Calculated properties

- wolframite-type ScNbO4 in P2/c: r²SCAN formation energy -3.36 eV/atom
- Sc3Si5/Si interface with 1/3 ML Al in plane 1 and a doping concentration of 3 × 10²⁰ cm⁻³: our DFT code (LDA) electron barrier 0.225 eV, work of separation 2.92 J/m², Fermi level's depth in the slab's own bands 0.00 eV, log10 of the p-type contact resistivity -8.90 Ω cm²
- GdSI in Pmmn: r²SCAN+D4 calculated band gap 2.78 eV
- Sr3Sn2O7 in I4/mmm: r²SCAN bulk modulus 140 GPa
- monoclinic ZrSnS4 in P2/m: HSE06+D3 volume 21.7 Å³/atom
- WSe2: monolayer WSe2 with 2 Nb added, and 1 Se and 2 W removed, structure 6375b6: our DFT code (PBEsol) energy from the start -3.61 eV
- lithium–oxygen complex in Al9Ga27N36: VASP (PBE+U) level above the valence edge 1.065 eV, barrier to hole capture 0.134 eV, log10 of the hole capture coefficient -6.03 cm³/s, DLTS peak temperature 451 K
- GeNCl in P4/nmm: r²SCAN+D4 volume 18.6 Å³/atom